First-principles data

Task: estimate the GGA-PBEsol result for HgBiAs [R3m].
Answer: C13 15.05 GPa, C33 32.39 GPa, C44 14.30 GPa, Poisson's ratio (Voigt–Reuss–Hill average) 0.293, polycrystalline longitudinal sound velocity 2.084 km s⁻¹ and transverse wave speed cT in a polycrystalline solid 1.127 km s⁻¹